At the PBEsol level, ordered InP0.8Sb0.2 (space group Cm) (+3% uniaxial strain parallel to [100]) shows a strain energy per atom of 6.758 meV per atom and a uniaxial stress (tension positive) of 2.691 GPa. According to PBEsol, CuPbAsO4 (space group P-1) (+0.75% biaxial strain in the (001) plane) (remark: doubtful: a label or description may not fit the structure that was computed) has a strain energy per atom of 0.327 meV per atom and a mean biaxial stress (tension positive) of 0.533 GPa. At the MACE-MPA-0+D3(BJ) (machine-learned potential) level, BaPbI (space group R-3m) (+3% strain along [11-20], no Poisson relaxation) shows a strain energy per atom of 3.431 meV per atom and a uniaxial stress (tension positive) of 0.839 GPa. At the MACE-MPA-0 (machine-learned potential) level, TiSi2-type RuAl2 (+1.5% strain along [010], no Poisson relaxation) shows a strain energy per atom of 3.027 meV per atom and a uniaxial stress (tension positive) of 4.591 GPa.